Calculated properties

r²SCAN predicts that the (001) surface of YScO2(O2) (Cm) (remark: may be polar) has a γ_surf of 1.46 J/m^2. r²SCAN predicts that the C15 Laves phase TaV2 (211) surface has a γ_surf of 2.97 J/m^2. r²SCAN+rVV10 predicts that the Na13Cd2 (1-10) surface (P-1) has a γ_surf of 0.32 J/m^2. GGA-PBEsol gives the (112) surface of Ti5Sn2 (C2/m) a γ_surf of 1.54 J/m^2. r²SCAN+rVV10 gives the Cu2GeTeS2 (010) surface (Cc) a γ_surf of 0.47 J/m^2. r²SCAN+D4 gives the Cu2SiSe3 (01-12) surface (P31) (remark: may be polar) a γ_surf of 0.55 J/m^2. r²SCAN gives the A15 Ti3Pt (100) surface a γ_surf of 2.24 J/m^2. r²SCAN gives the Er5Rh2O12 (11-2) surface (C2/m) a γ_surf of 1.09 J/m^2.